r²SCAN gives InGaAlN3 (P3m1) a mean atomic volume of 12.4 Å³ per atom. HSE06 gives Mg2PbO4 (Fd-3m) a mean atomic volume of 11.8 Å³ per atom.